compound; symmetry; method; result
YFrSiS4; No. 19; r2SCAN+rVV10; "electrons per atom (filled shells, Y 4d) 1.7; electrons per atom (filled shells, Si 3p) 2.2; electrons per atom (filled shells, S 3p) 4.8; band centre from the valence band top (filled shells, S 3p) -1.78 eV"
Ba4AgIn; P4/mmm; DFT-r2SCAN; computed band gap 0.00 eV
perovskite USrO3; -; r2SCAN+U; "effective density of valence states at 300 K 6.6e+19 per cm³; distance to the next valence band of its spin 0.05 eV; distance to the valence top of the other spin 2.98 eV"
Nb6CsS8; No. 147; DFT-r2SCAN; "absorption of a small sphere in water (400 to 700 nm) 13 μm²/μm³; absorption of a small sphere in water (700 to 1350 nm) 3.1 μm²/μm³"
V3Mn2O8; No. 12; r2SCAN+U; "gap slope with pressure -19.4 meV/GPa; computed gap slope with log volume 2.86 eV; computed least direct gap slope with log volume 2.80 eV; log moment slope with log volume 0.24; hydrostatic bulk modulus 147 GPa"
Al3AuIr2Zr3; No. 189; DFT-r2SCAN; "interband ε2 (0.5 eV) 8.5; interband ε2 (0.75 eV) 16; interband ε2 (1 eV) 32; interband ε2 (1.25 eV) 28; interband ε2 (1.5 eV) 40; interband ε2 (2 eV) 26"
NaRbTeO4; No. 173; DFT-r2SCAN; distance to the next valence band 0.00 eV
Al4InPt3Sr2; No. 115; DFT-r2SCAN; "reflectance (450 nm) 56 %; reflectance (550 nm) 64 %; reflectance (633 nm) 66 %; reflectance (650 nm) 66 %"